DFT results

formula & symmetry & system & method & remark & result \\
\hline
4H-SiC & P63mc & Pd on Si's site, 4H polytype, hexagonal (h) Si site, charge +2, no free-carrier scattering, averaged over directions & r2SCAN + T-matrix and Boltzmann transport & this method missed its lab check on dopants that give free carriers; the defect's scattering is probably a little low; rough, as it's largely extrapolated to long waves & lattice thermal conductivity at 300 K (1e21 defects/cm³) 55.9 W/(m K) \\
β-Ga2O3 & C2/m & Cr on Ga's site, octahedral Ga site, charge +1, 2 unpaired electrons, no free-carrier scattering, 1e20 defects/cm³, averaged over directions & PBEsol (partly with r2SCAN force constants) + T-matrix and Boltzmann transport & the same calculation in r2SCAN missed its lab check on dopants that give free carriers; the defect's scattering is probably a little low; leaves out scattering by the defect's spin or reorientation; the change in the bonds probably reaches beyond the atoms calculated; sensitive to a small gap between the defect's levels & lattice thermal conductivity at 300 K (free paths limited by boundaries to 20 nm) 5.34 W/(m K); lattice thermal conductivity at 300 K (free paths limited by boundaries to 100 nm) 8.47 W/(m K); lattice thermal conductivity at 300 K (free paths limited by boundaries to 1000 nm) 12.7 W/(m K) \\
alpha-Al2O3 & R-3c & Bi on Al's site, charge +2, no free-carrier scattering, 1e20 defects/cm³, averaged over directions & r2SCAN + T-matrix and Boltzmann transport & this method missed its lab check on dopants that give free carriers; the defect's scattering is probably a little low; may not be converged in the phonon mesh & lattice thermal conductivity at 300 K (with only the defect's force-constant change) 33.5 W/(m K) \\
wurtzite OZn & P6$_3$mc & vanadium substitutional on Zn, orientation-averaged, defect charge +1, spin moment 2 μ$_B$, concentration 1·10²⁰ cm⁻³, neglecting scattering by free electrons and holes & r2SCAN + T-matrix and Boltzmann transport & this method missed its lab check on dopants that give free carriers; the defect's scattering is probably a little low; leaves out scattering by the defect's spin or reorientation & lattice thermal conductivity at 300 K (with only the defect's force-constant change) 44.0 W/(m K) \\